[r2SCAN-L] CMo₂ [P3̄1m, no. 162], Au_Mo, 1 in every 18 substituted (remark: doubtful: it includes the strain energy of another functional's geometry): ΔE_sub = 2.5 eV
[r2SCAN+rVV10] tetragonal OSn, Mo_Sn, 1 in every 16 substituted: ΔE_sub = 2.0 eV
[r²SCAN] stannite Cu₂HgSiTe₄ [I4̄2m, no. 121], Br_Te, 1 in every 16 substituted (remark: doubtful): ΔE_sub = 0.4 eV
[rVV10] sudovikovite (PtSe₂), Sc_Pt, 1 in every 9 substituted: ΔE_sub = -2.2 eV
[MS-PBEl] ordered In₀.₂₅Ga₀.₇₅Se₀.₅S₀.₅ [P3̄m1, no. 164], Al_Ga (next to 1 Ga and 3 Se), 1 in every 18 substituted (remark: doubtful: it includes the strain energy of another functional's geometry): ΔE_sub = -0.5 eV
[PET-OMat-S (machine-learned potential)] La2Pt2Ge3 [P21/m], Ga substituting for Ge (3-fold site), 1 in 12: ΔE_sub = 0.1 eV
[r2SCAN+SOC] Sn4Si4C3Ge5 [P1], Sb substituting for Si (site 1 of 4), 1 in 8 (remark: doubtful: it includes the strain energy of another functional's geometry): ΔE_sub = 0.3 eV
[r²SCAN] GaInO₄Zn [R3m, no. 160], As_Ga, 1 in every 4 substituted (remark: doubtful: two programs disagree under PBEsol): ΔE_sub = 4.0 eV
[HSE06] Au₄Ba₃ [R3̄, no. 148], Cu_Au (site 1 of 3), 1 in every 16 substituted: ΔE_sub = 1.2 eV
[r²SCAN] O₄SiZn₂-II, Na_Si, 1 in every 6 substituted: ΔE_sub = 11.1 eV
[HSE06] chalcopyrite AlCuS₂, Fe_Cu, 1 in every 8 substituted (remark: doubtful: it includes the strain energy of another functional's geometry): ΔE_sub = 0.4 eV
[optB88-vdW] CMnN₂ [R3̄m, no. 166], P_N, 1 in every 16 substituted (remark: doubtful: it includes the strain energy of another functional's geometry): ΔE_sub = 2.6 eV